Computed values

Task: estimate the rev-vdW-DF2 result for Co diffusion along the coherent interface of Cu(111) with two sheets of h-BN (1:1 heterointerface supercell, azimuthal angle 0°, misfit strain of 0.7% and 0.7% accommodated in BN) (remark: the same calculation in r2SCAN missed its lab check; an idealized interface).
Answer: Em(Co_Cu–V_Cu) along [-101] 0.89 eV, Em(Co_Cu–V_Cu) along [1-21] 0.89 eV, barrier to cobalt migration by an interstitial or interstitialcy mechanism along [-101] 0.45 eV and barrier to cobalt migration by an interstitial or interstitialcy mechanism along [1-21] 0.45 eV